Calculated properties

the gas-phase ion-pair formation e⁻ + PCl2(hmds) → PCl(hmds)⁺ + Cl⁻ + e⁻ (hmds: bis(trimethylsilyl)amido) was studied in ωB97M-V//ωB97X-D3(BJ) (remark: not checked against measurements), where its thermochemical reaction threshold ΔE(0 K) equals 6.17 eV.
Within CCSD(T)//ωB97X-D3(BJ), the gas-phase dissociative electron attachment e⁻ + BBr3(PMe3) → BBr2(PMe3) + Br⁻ (remark: not checked against measurements) is found to have a thermochemical reaction threshold ΔE(0 K) of 0.64 eV.
the gas-phase dissociative electron attachment e⁻ + NiH(iPr-amd) → NiH⁻ + iPr-amd (iPr-amd: N,N'-diisopropylacetamidinato) was studied in B2GP-PLYP-D3(BJ)//ωB97X-D3(BJ) (remark: not checked against measurements; a ground state's spin is unsure), where its thermochemical reaction threshold ΔE(0 K) equals 3.18 eV.
Within B2GP-PLYP-D3(BJ)//ωB97X-D3(BJ), the gas-phase dissociative electron attachment e⁻ + AsMe2(OSiMe3) → AsMe(OSiMe3)⁻ + CH3 (remark: not checked against measurements) is found to have a thermochemical reaction threshold ΔE(0 K) of 1.82 eV.
Within CCSD(T)//ωB97X-D3(BJ), the gas-phase dissociative ionization e⁻ + MoOCl(NEtMe) → MoOCl⁺ + NEtMe + 2 e⁻ (remark: not checked against measurements; some of this molecule's thresholds have a large triples correction; a ground state's spin is unsure) is found to have a thermochemical reaction threshold ΔE(0 K) of 11.79 eV.
the gas-phase dissociative ionization e⁻ + Mg(EtCp)(NH2) → Mg(NH2) + EtCp⁺ + 2 e⁻ was studied in r²SCAN-D4//ωB97X-D3(BJ) (remark: not checked against measurements; a ground state's spin is unsure), where its thermochemical reaction threshold ΔE(0 K) equals 11.06 eV.
the gas-phase dissociative ionization e⁻ + HfCpBr2 → HfCpBr⁺ + Br + 2 e⁻ was studied in CCSD(T)//ωB97X-D3(BJ) (remark: not checked against measurements), where its thermochemical reaction threshold ΔE(0 K) equals 11.08 eV.
Within PBE0-D3(BJ)//ωB97X-D3(BJ), the gas-phase dissociative electron attachment e⁻ + NbCl5(C2H4) → NbCl5⁻ + C2H4 (remark: not checked against measurements) is found to have a thermochemical reaction threshold ΔE(0 K) of -2.90 eV.